Computed values

a learned potential, on slabs that it relaxed and DFT didn't run on F2 Ni1 Si1 Sm2 (space group P6₃/mmc) finished: mean surface energy γ of the equilibrium morphology (slabs relaxed by ML force field, not by DFT) = 0.94 J/m², Wulff area fraction of the main facet family from slabs relaxed with a machine-learning potential but not with DFT = 34 %, flatness of the Wulff polyhedron based on surface slabs relaxed only with a machine-learned force field = 1.64, equilibrium morphology elongation (slabs optimised with an ML potential, not with DFT) = 1, Wulff shape sphericity (MLIP-relaxed slabs, no DFT relaxation) = 0.90
a learned potential, on slabs that it relaxed and DFT didn't run on RbNiO2 (space group C2/m) finished: mean surface energy γ of the equilibrium morphology (slabs relaxed by ML force field, not by DFT) = 0.37 J/m², Wulff area fraction of the main facet family from slabs relaxed with a machine-learning potential but not with DFT = 62 %, flatness of the Wulff polyhedron based on surface slabs relaxed only with a machine-learned force field = 1.68, equilibrium morphology elongation (slabs optimised with an ML potential, not with DFT) = 2.52, Wulff shape sphericity (MLIP-relaxed slabs, no DFT relaxation) = 0.76
a learned potential, on slabs that it relaxed and DFT didn't run on perovskite potassium zinc trifluoride (space group Pm-3m) finished: mean surface energy γ of the equilibrium morphology (slabs relaxed by ML force field, not by DFT) = 0.63 J/m², Wulff area fraction of the main facet family from slabs relaxed with a machine-learning potential but not with DFT = 56 %, flatness of the Wulff polyhedron based on surface slabs relaxed only with a machine-learned force field = 1, equilibrium morphology elongation (slabs optimised with an ML potential, not with DFT) = 1, Wulff shape sphericity (MLIP-relaxed slabs, no DFT relaxation) = 0.93
a learned potential, on slabs that it relaxed and DFT didn't run on Mg1 O6 Si2 V1 (space group C2/c) finished: mean surface energy γ of the equilibrium morphology (slabs relaxed by ML force field, not by DFT) = 1.46 J/m², Wulff area fraction of the main facet family from slabs relaxed with a machine-learning potential but not with DFT = 35 %, flatness of the Wulff polyhedron based on surface slabs relaxed only with a machine-learned force field = 1.21, equilibrium morphology elongation (slabs optimised with an ML potential, not with DFT) = 1.2, Wulff shape sphericity (MLIP-relaxed slabs, no DFT relaxation) = 0.90
a learned potential, on slabs that it relaxed and DFT didn't run on O6 Te1 Tl2 (space group P4₂/mnm), face: (0 0 1) finished: mean surface energy γ of the equilibrium morphology (slabs relaxed by ML force field, not by DFT) = 1.09 J/m², Wulff area fraction of the main facet family from slabs relaxed with a machine-learning potential but not with DFT = 58 %, flatness of the Wulff polyhedron based on surface slabs relaxed only with a machine-learned force field = 1, equilibrium morphology elongation (slabs optimised with an ML potential, not with DFT) = 1.31, Wulff shape sphericity (MLIP-relaxed slabs, no DFT relaxation) = 0.93, {001} contribution to the surface area of the equilibrium crystal shape (ECS), from slabs optimized with an ML potential rather than DFT = 2 %
a learned potential, on slabs that it relaxed and DFT didn't run on Cl1 La2 Mg1 O5 Y1 (space group Pcca) finished: mean surface energy γ of the equilibrium morphology (slabs relaxed by ML force field, not by DFT) = 0.56 J/m², Wulff area fraction of the main facet family from slabs relaxed with a machine-learning potential but not with DFT = 65 %, flatness of the Wulff polyhedron based on surface slabs relaxed only with a machine-learned force field = 3.75, equilibrium morphology elongation (slabs optimised with an ML potential, not with DFT) = 1, Wulff shape sphericity (MLIP-relaxed slabs, no DFT relaxation) = 0.69
a learned potential, on slabs that it relaxed and DFT didn't run on Er2 Ru1 Si1 Sn2 Te1 (space group P4/nmm) finished: mean surface energy γ of the equilibrium morphology (slabs relaxed by ML force field, not by DFT) = 0.91 J/m², Wulff area fraction of the main facet family from slabs relaxed with a machine-learning potential but not with DFT = 47 %, flatness of the Wulff polyhedron based on surface slabs relaxed only with a machine-learned force field = 2.03, equilibrium morphology elongation (slabs optimised with an ML potential, not with DFT) = 1, Wulff shape sphericity (MLIP-relaxed slabs, no DFT relaxation) = 0.84
a learned potential, on slabs that it relaxed and DFT didn't run on Al1 F1 O3 Ti1 (space group P4₂/m) finished: mean surface energy γ of the equilibrium morphology (slabs relaxed by ML force field, not by DFT) = 0.59 J/m², Wulff area fraction of the main facet family from slabs relaxed with a machine-learning potential but not with DFT = 84 %, flatness of the Wulff polyhedron based on surface slabs relaxed only with a machine-learned force field = 1, equilibrium morphology elongation (slabs optimised with an ML potential, not with DFT) = 3.62, Wulff shape sphericity (MLIP-relaxed slabs, no DFT relaxation) = 0.72